rev-vdW-DF2 gives H2* on tetragonal MoSi2(110) (Mo/Si termination) a zero-point energy change on adsorption of 0.11 eV, a net Bader charge on the adsorbate of -0.10 e, a work function change on adsorption (one adsorbate per 1.25 nm²) of -0.11 eV and a highest harmonic wavenumber of the adsorbate of 2865 cm-1. rev-vdW-DF2 gives SiO/Rh(111) a zero-point energy change on adsorption of 0.05 eV, a net Bader charge on the adsorbate of 0.45 e, a work function change on adsorption (one adsorbate per 1.01 nm²) of 1.08 eV and a highest harmonic wavenumber of the adsorbate of 1142 cm-1. rev-vdW-DF2 predicts that AlClF2/RuAl(100) (Al-terminated) has a zero-point energy change on adsorption of 0.03 eV, a net Bader charge on the adsorbate of -0.49 e, a work function change on adsorption (one adsorbate per 1.07 nm²) of 0.77 eV and a highest harmonic wavenumber of the adsorbate of 543 cm-1. rev-vdW-DF2 predicts that SiH3N(C(CH3)(NCH3))(CH3) adsorbed on Ru/Si-terminated CsCl-type RuSi(110) (remark: some starts fell apart, so it may be short-lived) has a zero-point energy change on adsorption of 0.01 eV, a net Bader charge on the adsorbate of -0.10 e, a work function change on adsorption (one adsorbate per 0.97 nm²) of -1.84 eV and a highest harmonic wavenumber of the adsorbate of 3099 cm-1. rev-vdW-DF2 gives BH2OH/Mo(321) a zero-point energy change on adsorption of -0.02 eV, a net Bader charge on the adsorbate of -0.84 e, a work function change on adsorption (one adsorbate per 1.11 nm²) of -0.44 eV and a highest harmonic wavenumber of the adsorbate of 3526 cm-1. rev-vdW-DF2 predicts that CH3CHO/Ir(211) has a zero-point energy change on adsorption of 0.03 eV, a net Bader charge on the adsorbate of -0.36 e, a work function change on adsorption (one adsorbate per 1.09 nm²) of -0.27 eV and a highest harmonic wavenumber of the adsorbate of 3023 cm-1. rev-vdW-DF2 predicts that AlCpCl2 adsorbed on Al/Ni-terminated NiAl(110) has a zero-point energy change on adsorption of -0.02 eV, a net Bader charge on the adsorbate of -0.25 e, a work function change on adsorption (one adsorbate per 0.94 nm²) of -0.17 eV and a highest harmonic wavenumber of the adsorbate of 3134 cm-1. rev-vdW-DF2 predicts that CH3CH(CH3)NCH2 adsorbed on Al/Co-terminated CoAl(110) has a zero-point energy change on adsorption of -0.01 eV, a net Bader charge on the adsorbate of -0.93 e, a work function change on adsorption (one adsorbate per 0.91 nm²) of -0.93 eV and a highest harmonic wavenumber of the adsorbate of 3018 cm-1. rev-vdW-DF2 gives SiCl3N(CH3)2/Mo3Si(110) (Si-terminated) (remark: an adsorbed state has a lower form, perhaps behind a barrier) a zero-point energy change on adsorption of 0.01 eV, a net Bader charge on the adsorbate of -0.02 e, a work function change on adsorption (one adsorbate per 1.35 nm²) of -0.55 eV and a highest harmonic wavenumber of the adsorbate of 3021 cm-1. rev-vdW-DF2 predicts that ZnI2/Cu(111) (remark: an adsorbate has partly split; close to its periodic image, so may depend on the cell's size; some starts fell apart, so it may be short-lived) has a zero-point energy change on adsorption of 0 eV, a net Bader charge on the adsorbate of -0.30 e, a work function change on adsorption (one adsorbate per 0.9 nm²) of -0.30 eV and a highest harmonic wavenumber of the adsorbate of 152 cm-1. rev-vdW-DF2 gives Co(iPr-dad)2 adsorbed on Si-terminated CoSi2(111) (iPr-dad: 1,4-diisopropyl-1,4-diazabutadiene) a zero-point energy change on adsorption of 0.06 eV, a net Bader charge on the adsorbate of 0.33 e, a work function change on adsorption (one adsorbate per 1.49 nm²) of -1.54 eV and a highest harmonic wavenumber of the adsorbate of 3106 cm-1. rev-vdW-DF2 predicts that Al/Rh-terminated RhAl(110) with adsorbed CH3CHNCH3 has a zero-point energy change on adsorption of 0.04 eV, a net Bader charge on the adsorbate of -0.74 e, a work function change on adsorption (one adsorbate per 1.01 nm²) of -0.58 eV and a highest harmonic wavenumber of the adsorbate of 3015 cm-1. rev-vdW-DF2 predicts that CH2CNH adsorbed on Si-terminated IrSi(011) (axes b < a < c) has a zero-point energy change on adsorption of 0.12 eV, a net Bader charge on the adsorbate of -1.06 e, a work function change on adsorption (one adsorbate per 1.57 nm²) of -0.46 eV and a highest harmonic wavenumber of the adsorbate of 3363 cm-1. rev-vdW-DF2 gives CH2CHOH/Co(0001) a zero-point energy change on adsorption of -0.01 eV, a net Bader charge on the adsorbate of -0.35 e, a work function change on adsorption (one adsorbate per 0.85 nm²) of -0.82 eV and a highest harmonic wavenumber of the adsorbate of 3522 cm-1. rev-vdW-DF2 gives SiH4/Ni(111) (remark: some starts fell apart, so it may be short-lived) a zero-point energy change on adsorption of -0.09 eV, a net Bader charge on the adsorbate of 0.19 e, a work function change on adsorption (one adsorbate per 0.85 nm²) of -0.47 eV and a highest harmonic wavenumber of the adsorbate of 2167 cm-1. rev-vdW-DF2 gives Ni/Si-terminated NiSi(111) with adsorbed SiCl3CH3 a zero-point energy change on adsorption of 0.01 eV, a net Bader charge on the adsorbate of -0.04 e, a work function change on adsorption (one adsorbate per 1.16 nm²) of -0.13 eV and a highest harmonic wavenumber of the adsorbate of 3036 cm-1. rev-vdW-DF2 gives N(CH3)3(ads) on Al-terminated CuAl2(001), θ phase a zero-point energy change on adsorption of 0.07 eV, a net Bader charge on the adsorbate of -0.11 e, a work function change on adsorption (one adsorbate per 1.46 nm²) of -0.78 eV and a highest harmonic wavenumber of the adsorbate of 3029 cm-1. rev-vdW-DF2 predicts that Ru(10-15) with adsorbed cyclo-CH2CH2CH2CH2CHCH has a zero-point energy change on adsorption of -0.06 eV, a net Bader charge on the adsorbate of -0.20 e, a work function change on adsorption (one adsorbate per 1.35 nm²) of -0.56 eV and a highest harmonic wavenumber of the adsorbate of 3034 cm-1. rev-vdW-DF2 predicts that NO/Al3Ti(110) (Al-terminated) has a zero-point energy change on adsorption of 0.05 eV, a net Bader charge on the adsorbate of -2.32 e, a work function change on adsorption (one adsorbate per 1.4 nm²) of -0.01 eV and a highest harmonic wavenumber of the adsorbate of 733 cm-1. rev-vdW-DF2 gives WOCl4/W(110) (remark: some starts fell apart, so it may be short-lived) a zero-point energy change on adsorption of 0 eV, a net Bader charge on the adsorbate of -1.84 e, a work function change on adsorption (one adsorbate per 1.14 nm²) of 0.39 eV and a highest harmonic wavenumber of the adsorbate of 512 cm-1. rev-vdW-DF2 predicts that the CH2CCH2 adsorbate on the mixed molybdenum/nitrogen termination of beta-Mo2N(001) has a zero-point energy change on adsorption of 0.03 eV, a net Bader charge on the adsorbate of -0.96 e, a work function change on adsorption (one adsorbate per 1.08 nm²) of -0.01 eV and a highest harmonic wavenumber of the adsorbate of 3073 cm-1. rev-vdW-DF2 predicts that CH3C(CH2)NC(CH3)NCCH2/δ-Ni2Si(100) (Ni-terminated, axes b < a < c) has a zero-point energy change on adsorption of 0.06 eV, a net Bader charge on the adsorbate of -1.06 e, a work function change on adsorption (one adsorbate per 1.05 nm²) of -1.13 eV and a highest harmonic wavenumber of the adsorbate of 3118 cm-1. rev-vdW-DF2 gives AlH2(EtCp) adsorbed on Al/Ir-terminated IrAl(110) (remark: a bond is so stretched that an adsorbate may be little more than its pieces; a pose with a barely broken bond is lower; some starts fell apart, so it may be short-lived) a zero-point energy change on adsorption of 0 eV, a net Bader charge on the adsorbate of 0.68 e, a work function change on adsorption (one adsorbate per 1.02 nm²) of -0.79 eV and a highest harmonic wavenumber of the adsorbate of 3102 cm-1. rev-vdW-DF2 gives SiH2F2 on MnP-type RhSi(011), Si-terminated, in the b < a < c axis setting (remark: some starts fell apart, so it may be short-lived) a zero-point energy change on adsorption of -0.02 eV, a net Bader charge on the adsorbate of -0.03 e, a work function change on adsorption (one adsorbate per 1.58 nm²) of 0.40 eV and a highest harmonic wavenumber of the adsorbate of 2112 cm-1.